Calculated properties

At the DFT (r2SCAN) level, Lu2ThO4F2 (space group P-3m1, no. 164) shows a volume per atom of 13.3 Å3/atom.
According to DFT (r2SCAN), Sr2InTcO6 (space group P4/m, no. 83) has a magnetic moment of 0.00 μB/atom.
According to DFT (r2SCAN), ThFeNi2Pt2 (space group Cmmm, no. 65) has a maximum local magnetic moment of 3.02 Bohr magnetons, a magnetic polarization J of 0.45 T, an absolute value of the spin polarization at E_F of 37 % and a min(E_non-FM) − E_FM of 96 meV per magnetic atom.
At the DFT (r2SCAN) level, MnCoIrGe (space group P4/nmm, no. 129) shows a volume per atom of 12.8 Å3/atom.